Computed values

A surface Pt atom (bonded to 2 H and 9 Pt; 0.1 Å above the adsorbate-free surface's top heavy atom; one of 2 alike) beside reacted SiH3(NiPr2) (split into C6H14NSi (on Pt) and 3 × H (on Pt)) on adsorbate-free Pt(111) (adsorbate coverage of 0.94 per nm²) was studied in RPBE ΔSCF on r²SCAN+rVV10 geometries (remark: its lab check passed, but had no case like this; other products may be lower), where its Pt 4f7/2 core-level binding energy (CLBE, Fermi-level reference, aligned to one measured peak) equals 70.99 eV and its Pt 4f7/2 binding energy shift relative to the substrate peak equals -0.08 eV.